Computed values

C₂H₆ on hydroxylated m-HfO₂(1̄11) (2.3 terminal OH, 2.3 bridging OH, 2.3 H₂O per nm²), adsorbed without dissociation, 0.76/nm²
functional: r2SCAN+rVV10
min. d(H–Hf), adsorbate H to surface Hf: 2.62 Å
largest Δr(C–H) upon adsorption: 0.008 Å
maximum change in C–C bond length upon adsorption: -0.001 Å